DFT results

Calculations on gaseous WMe3 (name: trimethyltungsten) with ωB97X-D3(BJ) yield a zero-point energy of 2.826 eV.